{"formula": "anatase cell of 16 TiO2 units with 1 Ga and 1 Sb occupying Ti positions", "case": "lowest-energy configuration found, zero stress, space group Pm", "xc": "r2SCAN+rVV10", "remark": "not checked against measurements", "effective coordination number (ECN) of antimony": 6, "largest antimony shift from the ideal position [angstrom]": 0.03, "mean gallium–ligand distance [angstrom]": 1.974, "min. Ga bond length [angstrom]": 1.947, "effective coordination number (ECN) of gallium": 6, "largest gallium shift from the ideal position [angstrom]": 0.03}